Q: What does evGW0@PBEsol give for tetragonal Mg2SeTe (space group #122) ((100)-plane biaxial strain: +1.5%)?
A: The computed band gap is 3.60 eV.

Task: estimate the LDA (VWN) result for rhombohedral Ti2PtNiGe2 (space group #160).
Answer: computed band gap 0.83 eV

Task: estimate the OFR2 result for cubic Ti3W5 (space group #229).
Answer: computed band gap 0.00 eV

Task: estimate the LDA result for Au2In3Sb (space group P-4m2).
Answer: computed band gap 0.00 eV

Q: What does r2SCAN give for orthorhombic BiInSb2S6 (space group #44)?
A: The computed band gap is 0.00 eV.

Task: estimate the HSE06 result for triclinic KSnS3 (space group #2) ((001)-plane biaxial strain: -1.5%).
Answer: computed band gap 2.43 eV

Task: estimate the HSE06 result for tetragonal NaInTe2 (space group #115).
Answer: computed band gap 1.44 eV

Q: What does r2SCAN give for V2NbFe (space group P4/mmm) (remark: doubtful)?
A: The computed band gap is 0.00 eV.